crystal, symmetry, case, functional, remark, result
"the aqueous conversion of [Ni(C3H2O4)(H2O)4] (octahedral, triplet, ligand bound by 2 carboxyl O) to [Ni(C3H2O4)(H2O)5] (octahedral, triplet, ligand bound by 1 carboxyl O)", -, "balanced by liquid water; ligand, in any protonation state: malonate", LC-ωPBE-D3(BJ)/SMD//B3LYP-D4 with no outer waters, not checked against measurements, ΔG° at 25 °C 28.5 kJ/mol
a free-standing (111) film of 5 cation layers cut from polar orthorhombic (Pca21) HfO2, -, "polar axis c, at -1.5% biaxial strain, bare", r2SCAN on r2SCAN+rVV10 geometries, not checked against measurements; includes the effect of the field from its faces' net charge, "(E_slab − N·E_bulk)/(2A), with E_bulk at the same strain as the slab 1.437 J m-2; E_rel (ref. bulk m-phase, P21/c, at zero strain) 479.6 meV per cation"
reaction TaBr5(g) + 7/3 [AlCl3]2(g) + 7 H2(g) → Al3Ta(s) + 5/3 AlBr3(g) + 14 HCl(g), -, -, ωB97M-V with measured sublimation enthalpies and rev-vdW-DF2's formation energy of the solid, this method missed its lab check, reaction enthalpy at 298 K 14.44 eV
the gas-phase reaction BEt3 + H2O → BEt2(OH) + C2H6, -, -, PBE0-D3(BJ), not checked against measurements; the barrier from the reactants' complex may be much higher, "one-step enthalpic barrier at 298 K, measured from the isolated reactants 75.5 kJ/mol; activation entropy at 298 K and 1 bar for a single step, relative to separated reactants -157 J/(mol K)"
wurtzite AlN, "P6₃mc, No. 186", "Ni-on-Al substitution (NiAl), spin state with total moment 3 μB for defect charge 0 and 2 μB for defect charge -1", HSE06, such values missed their lab check, "relaxation energy in charge state 0, from the equilibrium geometry of charge state -1 0.66 eV; Huang–Rhys S of the final charge state 0 after a vertical transition at the geometry of charge state -1 8.0; effective vibrational energy ħΩ of the charge 0 state along the 0/-1 configuration coordinate 74 meV; relaxation energy in charge state -1, from the equilibrium geometry of charge state 0 0.68 eV; Huang–Rhys S of the final charge state -1 after a vertical transition at the geometry of charge state 0 8.4; effective vibrational energy ħΩ of the charge -1 state along the 0/-1 configuration coordinate 73 meV"
amorphous SiO₂ with 4.1 OH per 100 Å² of surface, -, "reaction O-H* + SiMe3(OMe) → O-SiMe3* + MeOH (SiMe3(OMe) = methoxytrimethylsilane), 1.45 nm² supercell", optB88-vdW//r2SCAN+rVV10, not checked against measurements; one patch of a glass that a learned potential made; the slab has a lower form, "ΔE_r for forming the adsorbed products from the non-interacting reactants -1.00 eV; overall reaction energy, separated reactants to separated products -0.45 eV; desorption energy of the gaseous by-product 0.54 eV"
Al₈Mo₃, "C2/m, No. 12", "Al–vacancy pair on the Mo sublattice, unit cell angle β = 101°", r2SCAN + transition-state theory with r2SCAN vibrations, "this method missed its lab check on diffusion in compounds; a lower path may exist; uses lower magnetic states in which it wasn't relaxed; the path runs obliquely to this direction; an unusually large prefactor, for which the harmonic approximation is untested", "log₁₀ of the defect's own diffusivity parallel to c (cm²/s, not multiplied by defect concentration) at 300 °C -49.7"
HF₂⁻-mediated Si–N bond breaking in the SiF₃-NH₂ cluster model of silicon nitride in water, -, "3 additional explicit H₂O, etchant at 1 mol L⁻¹, associative reaction path", ωB97M-V/C-PCM//B3LYP-D4, "this method missed its lab check; the change with temperature is unreliable; another path, with a much lower barrier, may be taken instead; ωB97M-V's Si-N barriers are far below those from measured etch rates", log10 of the Eyring rate constant per bond (s⁻¹) at 80 °C and 1 M etchant 6.2
the reactant complex of the gas-phase ligand exchange TaI5 + AlCl3 → TaClI4 + AlCl2I, -, singlet, r2SCAN-D4//ωB97X-D3(BJ), not checked against measurements, enthalpy relative to the separated reactants at 298 K -53.5 kJ/mol
amorphous In-Ga-Zn-O (In:Ga:Zn = 1:2:1), -, "In atom (bonded to 5 O; 3.95 Å from the defect) at interstitial H (charge -1; as a hydroxyl; nearest metals Ga at 2.5 Å, Ga at 2.6 Å, Zn at 2.6 Å, In at 2.8 Å and Ga at 2.8 Å)", HSE06 on r2SCAN geometries, "such values missed their lab check, which had only other elements; a learned potential made the glass; it may ionize in a larger cell; metals trap two of the electrons, and in HSE06 such forms are almost never as stable as charge +1", ¹¹⁵In quadrupole coupling C_Q (eQV_zz/h) -331 MHz
bilayer of a-La₂O₃ on top of a-SiO₂, -, Si atom (bonded to 4 O at 1.60 to 1.63 Å; 4.9 Å into the amorphous SiO2 from the interface) in a stack, HSE06, one small model of the interface, IAO partial charge on Si in the ground state 1.85 e
"monoclinic (P21/c) Hf0.5Zr0.5O2 with La on 6.25% of the cation sites, Ge on 3.12% of the cation sites and compensating vacancies on 1.56% of the O sites", -, "stress-free, one quasi-random Zr15Hf14La2GeO63 cell", PBEsol, -, "ε_r^S (static, mean) 20.5; ε_min^S (static, smallest principal value) 17.3; intermediate principal clamped static permittivity ε^S 21.4; largest principal static dielectric constant at fixed strain 23.0"
GaN(0001) slab in which three of every four top gallium atoms carry OH and the fourth carries H₂O, -, "reaction OH* + aniline → NHPh* + H2O, 1.05 nm² supercell", rev-vdW-DF2//r2SCAN+rVV10, r2SCAN+rVV10 missed its lab check on barriers; other bonds change too; the polar slab has an unscreened field; the slab has a lower form, energy barrier with respect to the adsorbed state 1.19 eV; apparent barrier (transition state vs. separated reactants) 0.52 eV
hcp Ru (336̄7)[11̄00] symmetric tilt grain boundary, -, -, r2SCAN, -, site-to-nucleus distance of the largest interstitial site 2.26 Å
Ge, "Fd3̄m, No. 227", "primary Ge recoil, PKA coordinated by 4 Ge, 144-atom supercell, 0 K, recoil direction [-1 -0.52 -0.09], 43° from the direction to a bonded neighbor, impact parameter 1.2 Å with the Ge atom 3.8 Å ahead", r2SCAN molecular dynamics, -, maximum PKA displacement at a recoil energy of 6.91 eV 1.99 Å; maximum PKA displacement at a recoil energy of 8.29 eV 2.36 Å; maximum PKA displacement at a recoil energy of 9.95 eV 2.69 Å; maximum PKA displacement at a recoil energy of 11.9 eV 2.96 Å; maximum PKA displacement at a recoil energy of 14.3 eV 3.20 Å; maximum PKA displacement at a recoil energy of 15.7 eV 3.31 Å
gaseous Mo(allyl)⁻, -, "quintet, anion of: (allyl)molybdenum", B2GP-PLYP-D3(BJ)//ωB97X-D3(BJ), "the triplet is spin-contaminated, so the true gap may differ much; a ground state's spin is unsure", electronic energy of the triplet state with respect to the quintet state 0.06 eV